Simulation summary

Au [Fm3̄m, #225], N–vacancy complex, vacancies in equilibrium, under 1 bar each of NH3 and H2, if no compound forms by RPBE on rescaled r²SCAN geometries (remark: not checked against measurements) → log₁₀ solubility of N (N/host atomic ratio) at 100 °C -61.6, log₁₀ solubility of N (N/host atomic ratio) at 400 °C -33.0, log₁₀ solubility of N (N/host atomic ratio) at 800 °C -19.6